With DFT-HSE06, we obtain for C₄H₁₂CuN₁₀O₈ (P2₁/c) a maximum absolute site-projected moment within Cu spheres of 0.70 Bohr magnetons.
With DFT-r2SCAN, we obtain for intermetallic Zr₅Mn₄Ga (Pmmm) a mean atomic volume of 19 A^3/atom.
Calculations on Na₃Ce₂CrS₆ (sodium cerium chromium sulfide) (C2/m) with DFT-r2SCAN yield a saturation magnetic polarisation Js of 0.21 T and a Fermi-level spin polarization of 100 %.
Calculations on intermetallic YbMgSn (P6̄2m) with DFT-r2SCAN yield a ΔHf of -0.6 eV/atom.
With DFT-r2SCAN, we obtain for CoNiAl2 (P4/mmm) a calculated VBM–CBM gap of 0.0 eV.
Calculations on I₃O₉Tl₂ (P1̄) with DFT-r2SCAN yield an oxygen 2p occupation number per atom of 4.9 and a centroid of the occupied O 2p PDOS (E_VBM = 0) of -2.57 eV.
With r²SCAN+rVV10, we obtain for CaMg3Br8 (R-3m) a mean atomic volume of 28 A^3/atom.
Calculations on La3Cu2Ag2 (C2/m) with DFT-r2SCAN yield a stiffness matrix element C44 of 19.6 GPa, a stiffness matrix element C55 of 16.8 GPa, a stiffness matrix element C66 of 10.3 GPa, a stiffness matrix element C15 of 1.1 GPa, a stiffness matrix element C25 of 3.8 GPa and a stiffness matrix element C35 of 6.8 GPa.
Calculations on Sc2Pt2Ga3Sn (Cm) with DFT-r2SCAN yield a ΔHf of -0.9 eV/atom.
Calculations on CsNaMgTe₂ (cesium sodium magnesium telluride) (C2/m) with r²SCAN+rVV10 yield an effective mass of electrons of 0.27 m0.
Calculations on intermetallic Ca₂MgCu₂ (C2/c) with DFT-r2SCAN yield an optical dielectric constant (real part, 633 nm) of -14 and an Im(ε) at 633 nm of 7.0.
With DFT-HSE06, we obtain for LiEu₃O₄ (lithium europium oxide) (Pnma) a calculated VBM–CBM gap of 0.1 eV.
Calculations on C₂₂H₁₆Ag₄N₁₄O₁₂ (P1̄) with r²SCAN+rVV10 yield a splitting of the top two valence bands of 0.10 eV.
With DFT-r2SCAN, we obtain for intermetallic Y₃Ru₂Sn (P4/mmm) an unscreened free-carrier plasma energy ħω_p of 4.82 eV, an unscreened plasma energy (minimum over polarisation directions) of 4.33 eV, a lowest plasmon energy of 12.60 eV, a quasi-static Q_LSPR (−ε1/ε2) at 633 nm of 0.12, a solar absorptivity of the opaque material of 43 % and a visible transmittance T_vis at a film thickness of 10 nm of 29 %.
Calculations on ordered Hf₀.₂₅Ti₀.₇₅Si (Pm) with DFT-r2SCAN yield a stiffness matrix element C44 of 152 GPa, a stiffness matrix element C55 of 101 GPa, a stiffness matrix element C66 of 95.2 GPa, a stiffness matrix element C15 of -3.6 GPa, a stiffness matrix element C25 of 2.2 GPa and a stiffness matrix element C35 of -4.8 GPa.
With r²SCAN+U+rVV10, we obtain for CsBiMnCl₆ (cesium bismuth manganese chloride) (P312) a formation energy relative to the convex hull of 38 meV/atom, a theoretical density of 3.29 g/cc and an E_form (SOC) of -1.529 eV/atom.
Calculations on BaCrCoP2 (I-4m2) with DFT-r2SCAN yield an optical dielectric constant (real part, 633 nm) of 6.8 and an Im(ε) at 633 nm of 13.
With DFT-HSE06, we obtain for BrF₃Tl₂ (C2/m) a calculated VBM–CBM gap of 2.7 eV.
With r²SCAN+U, we obtain for Rb3K2PuO6 (C2/m) a μ_Pu of 1.31 Bohr magnetons.
With DFT-r2SCAN, we obtain for Nb₃O₂₄P₆Ru (R3) a net magnetization of 0.0 μ_B/atom.
Calculations on ZnTiMo(PO4)3 (R3c) with DFT-HSE06 yield a maximum absolute site-projected moment within Mo spheres of 1.64 Bohr magnetons.
With DFT-r2SCAN, we obtain for intermetallic Ti₃Fe₂Co (P4/mmm) a mean Bader atomic volume of titanium of 9.8 Å^3, a mean Bader atomic volume of iron of 16.4 Å^3 and a mean Bader atomic volume of cobalt of 16.6 Å^3.
Calculations on AsO₄Sb (C2/c) with r²SCAN+SOC yield a SOC-induced valence-band spin splitting of 0.00 meV, a valence-band spin-splitting constant of 0.00 eV Å, a spin-orbit-induced spin splitting in the conduction band of 0.00 meV and a conduction-band spin-splitting coefficient α of 0.00 eV Å.
Calculations on RuRhPt (Pmmn) with DFT-r2SCAN yield an electronic density of states at the Fermi level N(EF) of 1.17 per eV per atom.